Simulation summary

* orthorhombic C2 Hf1 Lu2 in Immm: LDA density of states within about 0.4 eV of the Fermi energy 0.445 states/eV per atom